{"formula": "HfTaCu", "sg": "P4/nmm", "xc": "r2SCAN", "mean interband ε2 from 800 to 2500 nm": 26}
{"formula": "TlAuTc2O8", "sg": "C2/m", "xc": "HSE06", "calculated least direct gap [eV]": 1.63, "calculated band gap with spin-orbit coupling [eV]": 1.46, "calculated least direct gap with spin-orbit coupling [eV]": 1.49}
{"formula": "Cu3Ni4ZrO12", "sg": "Im-3", "xc": "r²SCAN+U", "formation energy [eV per atom]": -1.2}
{"formula": "Nd4MnOSe6", "sg": "P63mc", "xc": "r²SCAN shifted to the HSE06 gap", "refractive index at long wavelengths": 2.71, "electronic permittivity": 7.36, "refractive index at 589 nm": 2.93, "birefringence at long wavelengths": 0.058, "birefringence at 589 nm": 0.082, "Abbe number": 9.0}